Simulation summary

## MgNa2SnS4 (I-4, No. 82)
r2SCAN results
formation energy: -1.2 eV/atom

## Fe6Co2PdNi (P4mm, No. 99)
mBEEF results
remark: doubtful: it includes the strain energy of another functional's geometry
formation energy: -0.2 eV/atom

## In3Ga3Sb5As (Pm, No. 6)
r2SCAN results
formation energy: -0.2 eV/atom

## La4AgPdSn8 (Cm, No. 8)
r2SCAN results
formation energy: -0.7 eV/atom

## YSc4N5 (R-3m)
r²SCAN+rVV10 results
remark: doubtful: it includes the strain energy of another functional's geometry
formation energy: -2.2 eV/atom

## NbPd2 (Immm)
HSE06 results
remark: doubtful: it includes the strain energy of another functional's geometry
formation energy: -0.5 eV/atom

## Rb2ScSbS4 (P2/m, No. 10)
r2SCAN results
formation energy: -1.4 eV/atom

## LiBi (P6_3/mmc, No. 194)
LDA results
formation energy: -0.2 eV/atom

## LuRhH6 (R-3m, No. 166)
PBEsol results
formation energy: -0.4 eV/atom

## LiZrPdIn (P-43m)
r²SCAN+rVV10 results
remark: doubtful: it includes the strain energy of another functional's geometry
formation energy: -0.5 eV/atom

## Li9NTe3 (Pm-3m, No. 221)
BEEF-vdW results
formation energy: -0.8 eV/atom

## MgInAsSe (R3m, No. 160)
SevenNet-0 (machine-learned potential) results
formation energy: -0.7 eV/atom

## PbNi2Br6 (P-31m, No. 162)
LDA results
formation energy: -0.8 eV/atom

## MgAgAlTe3 (Cm, No. 8)
r2SCAN results
formation energy: -0.6 eV/atom

## Be2ZnCd2SSe4 (Cc, No. 9), P1-ordered, unlike-pair fraction 58%
r2SCAN results
formation energy: -0.8 eV/atom

## Ce2STeH2 (P-3m1, No. 164)
SevenNet-l3i5 (machine-learned potential) results
formation energy: -1.3 eV/atom